Computed values

Within DFT (r2SCAN), neutral antisite cobalt on the titanium sublattice in tetragonal TiCrCo2 in P4/mmm, no. 123 (32-atom simulation cell) (remark: doubtful) is found to have an electronic density of states near the Fermi level (within about 0.4 eV) of 0.462 states/eV per atom, a spin polarisation near the Fermi level of 51.00 %, a total magnetic moment per cell of 37.3 Bohr magnetons and a maximum local spin moment of 2.496 Bohr magnetons. Within DFT (PBEsol), orthorhombic Pb2SnS3 (100) in Pmmn, no. 59 (slab thickness = 12.4 Å) is found to have an E_vac − E_CBM of 3.63 eV. Within hybrid DFT (HSE06), YSc2Cu in Cmcm is found to have an electronic density of states near the Fermi level (within about 0.4 eV) of 0.692 states/eV per atom. Within DFT (LDA), the (11-20) surface of BaIrGeO6 in P312 (10.2 Å film) (remark: not the ground state) is found to have a net magnetic moment μ of 0.14 Bohr magnetons per atom. Ni2PtI9 in P3 was studied in DFT (PBEsol), where its volume equals 30.6 A^3/atom. orthorhombic Ag2CdSiSe2Te2 (110) in Fmm2, no. 42 (slab thickness = 15.1 Å) was studied in hybrid DFT (HSE06), where its average nearest-neighbor distance equals 2.477 Å, its film thickness measured between the outermost atomic centers equals 16.02 Å and its smallest interatomic separation equals 2.226 Å. Within DFT (PBEsol), Ba2Ag3Se2S2 in I4/mmm is found to have a lowest zone-centre optic mode frequency (negative when imaginary) of -49.18 cm⁻¹. Within HISS, tetragonal PtNi2Cu5 (100) in I4/mmm, no. 139 (slab thickness = 5.4 Å) (remark: doubtful: it includes the strain energy of another functional's geometry) is found to have a surface energy σ of 0.92 J/m^2.